Calculated properties

Hf6AgSb2 (P-62m) / GGA-PBEsol / energy of formation -0.3 eV per atom
LaAgOSe (P4/nmm) / LDA (remark: doubtful) / mean electronic relative permittivity 8.016 / long-wavelength refractive index (mean over directions) 2.831